{"formula": "Y3LuCo4", "sg": "Cm", "xc": "MS-B86bl", "remark": "doubtful: it includes the strain energy of another functional's geometry", "excess enthalpy over a mechanical mixture of Cmcm YCo and Cmcm LuCo [meV/atom]": 2.937}
{"formula": "As2SSc3", "sg": "Immm", "case": "at 10 GPa", "xc": "PBEsol", "calculated electronic band gap [eV]": 0.00}
{"formula": "InSnZn", "sg": "P4/nmm", "case": "keeping the ZnInGa lattice", "xc": "PET-OMAD-S (machine-learned potential)", "remark": "without LO-TO splitting", "ω_max(Γ) [cm^-1]": 215}
{"formula": "CdMgSTe", "sg": "P3m1", "case": "uniaxial strain ∥ [0001]: -0.5%", "xc": "HSE06", "frequency of the lowest Γ-point optical mode (negative values denote imaginary frequencies) [cm^-1]": 42.79}
{"formula": "HRhS2", "sg": "Pmn21", "xc": "vdW-DF-cx", "electron effective mass m* [m_0]": 0.30}
{"formula": "Hf3P4V", "sg": "P3m1", "case": "keeping the Hf3TiP4 lattice", "xc": "PBEsol", "calculated electronic band gap [eV]": 0.00}
{"formula": "Cd2Se3Zn", "sg": "P3m1", "case": "uniaxial strain ∥ [0001]: -3%", "xc": "PBEsol", "energy difference ΔE with respect to the unstrained lattice [meV/atom]": 5.183, "uniaxial stress (+ tensile, − compressive) [GPa]": -2.062}
{"formula": "AgSr2", "sg": "I4/mmm", "xc": "HSE06", "Fermi velocity averaged over the Fermi surface [10⁵ m/s]": 4.838}
{"formula": "As4In2MgSn", "sg": "I-42m", "xc": "r2SCAN", "formation energy from the elements [eV per atom]": -0.41}
{"formula": "Cl6RbRe", "sg": "R-3", "case": "-0.5% equibiaxial strain in (10-10)", "xc": "SevenNet-0 (machine-learned potential)", "average volume per atom [Å3/atom]": 30.2}
{"formula": "InNiRhSc", "sg": "F-43m", "xc": "vdW-DF-cx", "calculated electronic band gap [eV]": 0.00}
{"formula": "MgPt4PdSb", "sg": "P4/mmm", "xc": "LDA", "mean density of states in a window of roughly ±0.2 eV centred on EF [states/eV per atom]": 0.369}